{"compound": "ScLiCs2I6", "space_group": "Fm-3m", "method": "r²SCAN", "theoretical bandgap energy [eV]": 2.5}
{"compound": "ZrRe2", "space_group": "P63/mmc", "method": "GGA-PBE", "E_f [eV atom⁻¹]": -0.4}
{"compound": "Ni5Co", "space_group": "R32", "method": "r²SCAN", "highest magnetic moment on any atom [μ_B]": 2.08, "J_s [T]": 1.03, "magnitude of the spin polarization at the Fermi level [%]": 77, "energy by which FM order is favored over the best competing order [meV per magnetic atom]": 64}
{"compound": "La2Ca4CTe5", "space_group": "P-3m1", "method": "HSE", "theoretical direct band gap [eV]": 0.85}